First-principles data

Crystal; Space group; Case; Functional; Remark; Work function (mean of the top and bottom faces) [eV]
NiAl; Pm-3m; free-standing 1.21 nm thick (110) film, 6 atomic layers, with 8.6 N atoms/nm² adsorbed in an ordered layer on the top face; RPBE on rescaled r²SCAN geometries; this method missed its lab check on elements' work functions; 5.14